Simulation summary

Ag_Si in wurtz-stannite MgCu2SiSe4 (1 in 4) was studied in r2SCAN, where its energy of substitution equals 2.37 eV.
Within r2SCAN, Br substituting for Se in a sheet of Sn2Te2Se (1 in 7) is found to have an electron work function of 4.93 eV.
Within vdW-DF3-opt2, the IrRhAl4(010) surface (C2/m) (5.4 Å film) is found to have an electron work function of 4.89 eV.
Within PBEsol, the RuNi2Cu(110) surface (P4/mmm) (5.4 Å film) is found to have a γ_surf of 2.68 J/m².
Within HSE06, Cl_I (next to 2 Mg and 1 Sr) in a sheet of SrMg2I6 (1 in 18) is found to have a length of lattice vector a of 4.308 Å, a lattice constant b of 22.86 Å, a thickness t measured between outermost atomic centres of 3.671 Å, an avg. dopant–NN distance (3 neighbors) of 2.710 Å and a relative variation of the area per atom of -1.428 %.
Within HSE06+D3, Sb2SSeTe (Cm) is found to have an average layer spacing d_avg of 10.05 Å.
Within mBEEF, Au_i× in Au3Ag7Zn (P3) (33-atom cell, from the pure elements) (remark: doubtful: it includes the strain energy of another functional's geometry) is found to have a formation energy E_f of -0.48 eV.
Within r2SCAN+rVV10, Fe_Pt× (next to 6 Fe, 2 Ni and 4 Pt) in Fe5Pt6Ni (Cmmm) (36-atom cell, from the pure elements) (remark: doubtful: it includes the strain energy of another functional's geometry) is found to have a formation energy E_f of 0.70 eV.
Ni3Fe4Cu (Cmmm) was studied in PBEsol, where its average distance from Fe to its 12 nearest neighbors equals 2.489 Å.
Within r2SCAN, Al_Zn in AgZn2Ga (P4/mmm) (1 in 16) (remark: doubtful: the k-mesh, or the interpolation on it, may be too coarse) is found to have a density of states within about 0.4 eV of the Fermi energy of 0.273 states/eV per atom.
Within r2SCAN, the KAuCl2(010) surface (C2/m) (14.8 Å film) is found to have an ionization potential of 6.15 eV.
CaMgCu (P4/nmm) was studied in PBEsol+D3(BJ) (remark: doubtful: it includes the strain energy of another functional's geometry), where its E_f equals -0.04 eV per atom.
Within r2SCAN+SOC, a neutral Ta-on-Pt antisite (site 2 of 3) in TaRh6Pt5 (Cmmm) (36-atom cell, from the pure elements) (remark: doubtful: it includes the strain energy of another functional's geometry) is found to have a formation energy E_f of -1.26 eV.
Within BEEF-vdW, IrCo7Si8 (R3) is found to have a density of states within about 0.4 eV of the Fermi energy of 0.441 states/eV per atom.
Pb substituting for Mg in BaCa2Mg2Sn2 (R-3m) (1 in 8) was studied in LDA (remark: doubtful: it includes the strain energy of another functional's geometry), where its energy of substitution equals 0.33 eV.
Within LDA, F_i× in Ge7S2Se3Te2 (Cm) (42-atom cell, from the pure elements) (remark: doubtful: it includes the strain energy of another functional's geometry) is found to have a formation energy E_f of -2.42 eV.